Computed values

formula, symmetry, case, theory, electron work function [eV]
SrYGa4, I-4m2, "(100) surface, 8.4 Å film", GGA-PBEsol, 3.71
HfCu₂In, -, "thin film exposing the (110) face, ≈9 Å thick, Cu → Au substitution at the outermost Cu sites", r²SCAN, 4.81
La₂NiSn₄(110) surface, Amm2, slab thickness = 6.4 Å, r2SCAN+rVV10, 3.79
HfNbWC₃(11-20) surface, P3m1, slab thickness = 9.5 Å, vdW-DF2, 4.21